With r²SCAN, we obtain for slip by [100] on (010) in NiGe [Pnma] (between atomic planes 1.72 Å apart, axes b < a < c) a slip vector magnitude of 5.310 Å.

With r²SCAN, we obtain for slip by 1/2[1-10] on (110) in Ru [Fm-3m] a slip vector magnitude of 2.677 Å.